Computed values

gas-phase reaction ZrCl4 + HF → ZrFCl3 + HCl / ωB97M(2)//PBE0-D3(BJ) (remark: not checked against measurements; the reactants first form a complex; the barrier from the reactants' complex may be much higher) / single-step enthalpy barrier at 298 K from separated reactants 1.6 kJ mol⁻¹